Computed values

fluorine-terminated m-HfO2(-111) with a F surface density of 18.3 nm⁻², reaction Hf(NH2)3* + F* → Hf vacancy + HfF(NH2)3(g) at a top Hf atom (originally bonded to 6 F; already out on the surface, 6.3 Å from its lattice site), in a rebuilt form of the surface, 1.31 nm² cell | RPBE//r2SCAN+rVV10 (remark: not checked against measurements; the surface has many rebuilt forms, and lower ones may exist; the surface is metastable, as it has a lower form) | E_des(etch product) 0.76 eV